First-principles data

| crystal | symmetry | theory | V/N [Å3/atom] |
|---|---|---|---|
| ZrPd5In4 | P4/mmm | PET-MAD-S 1.6 (machine-learned potential) | 17.9 |
| Mg₃Sn₅O₈ | P4mm | r2SCAN+rVV10 | 16.6 |
| ordered Zr₀.₅Ti₀.₅O₂ | C2/m | DFT-PBEsol | 12.9 |
| Zr₂NbVO₈F₂ | Cm | DFT-PBEsol | 14.0 |
| ordered Mg₀.₂₅Cd₀.₇₅S | P4̄m2 | DFT-PBEsol | 24.1 |
| Ag₄CuPd₅ | Amm2 | DFT-PBEsol | 15.0 |
| BaRuAs | P4/nmm | r2SCAN+SOC | 29.2 |
| CsRb₃Br₄F₄ | Amm2 | DFT (r2SCAN) | 27.9 |